We ran r2SCAN+rVV10 on YInHfTe$_{5}$ (Pm, #6) and found that its ΔH$_{f}$ is -0.94 eV atom⁻¹. We ran r²SCAN on Ta$_{5}$B$_{3}$ (I4/mmm, #139) and found that its net magnetic moment μ is 0.00 μB per atom. When SrNi$_{5}$Si$_{2}$P (Cmcm, #63) is calculated with r²SCAN, the density ρ is 6.27 g/cc, the cohesive energy (E$_{coh}$) is 4.85 eV atom⁻¹ and the electronic DOS g(E$_{F}$) is 0.415 per eV per atom. When TiTaN3 (Ibca) is calculated with r2SCANh, the calculated energy gap is 1.30 eV. We ran r2SCANh on Ca$_{3}$N$_{2}$ (Pn-3m, #224) and found that its calculated minimum direct band gap is 2.23 eV, its density ρ is 2.64 g/cc and its formation energy with respect to competing phases is 426 meV atom⁻¹. Measurements on Ca3N2 (hexagonal) find a density of 2.62 g/cm³. Measurements on Ca3N2 (α, anti-bixbyite, Ia-3) find a band gap of 1.55 eV. When Ti$_{3}$OsReO$_{10}$ (P-42$_{1}$m, #113) is calculated with r2SCAN+U, the V/N is 10.7 Å³ per atom. When Ca$_{2}$SnS$_{4}$ (110) (Fd-3m, #227) is calculated with r2SCAN+rVV10, the E$_{surf}$ is 0.74 J m-2. We ran r²SCAN on KGaSe2 (Cmc21) (no spin) and found that its density ρ is 3.03 g/cc and its cohesive energy (E$_{coh}$) is 3.21 eV atom⁻¹. When In$_{5}$Al$_{7}$O$_{18}$ (Cm, #8) is calculated with HSE06, the calculated energy gap is 4.58 eV. We ran SCAN on B$_{4}$C (R-3m, #166) and found that its V/N is 16.3 Å³ per atom. When Y$_{3}$Ni$_{2}$Al$_{3}$O$_{12}$ (02-21) (R-3, #148) is calculated with r²SCAN (remark: may be polar), the E$_{surf}$ is 1.55 J m-2. When Cs10Rb2TiPb5Sn3S4 (P1) is calculated with r2SCAN+rVV10, the ΔH$_{f}$ is -0.79 eV atom⁻¹. We ran r²SCAN on Li$_{14}$MgNi$_{3}$N$_{6}$ (P31m, #157) and found that its shear modulus of elasticity is 36 GPa and its modulus of elasticity is 90 GPa. We ran r2SCAN+U on MnFeSc$_{2}$O$_{6}$ (P31m, #157) and found that its magnetization allowing for noncollinear spins is 0.00 T and its resultant moment per magnetic site with spin orientations relaxed is 0.00 μ_B. We ran r2SCAN+U on YFeSc$_{2}$O$_{6}$ (Pna2$_{1}$, #33) and found that its V/N is 12.5 Å³ per atom. When ZrAuTl (F-43m) (type: ZrBeSi) is calculated with the RPA on a second structure type (on r2SCAN's orbitals), the relative energy ΔE of the ZrBeSi structure type (RPA) is 12 meV atom⁻¹. We ran r2SCAN+rVV10 on Ag2Hg3Se4 (P-43m) and found that its V/N is 26.6 Å³ per atom. We ran r²SCAN on Mo$_{7}$B$_{2}$ (C2/m, #12) and found that its ΔH$_{f}$ is -0.13 eV atom⁻¹. When CaMnN$_{2}$ (P2$_{1}$/c, #14) is calculated with r²SCAN, the V/N is 13.2 Å³ per atom. We ran r2SCAN+rVV10 on IrSF (P6$_{1}$, #169) and found that its net magnetic moment μ is 0.00 μB per atom. When Cd$_{2}$Ru$_{2}$O$_{7}$ (Fd-3m, #227) is calculated with HSE06, the maximum magnetic moment on an individual atom is 1.51 μ_B, the magnetic polarization J is 0.00 T and the FM stabilisation energy against the most favourable competing order is -65 meV per magnetic atom. When W$_{2}$MoN$_{5}$ (Pc, #7) is calculated with r²SCAN, the net magnetic moment μ is 0.00 μB per atom. We ran r²SCAN on ScN (P63/mmc) and found that its calculated minimum direct band gap is 0.93 eV. Experimentally, ScN (rock-salt, Fm-3m) has a smallest direct gap of 2.1 eV. When Sn$_{3}$NbTe$_{5}$ (P-1, #2) is calculated with r2SCAN+rVV10, the density ρ is 6.63 g/cc, the formation energy with respect to competing phases is 28 meV atom⁻¹, the cohesive energy (E$_{coh}$) is 3.64 eV atom⁻¹ and the electronic DOS g(E$_{F}$) is 0.28 per eV per atom.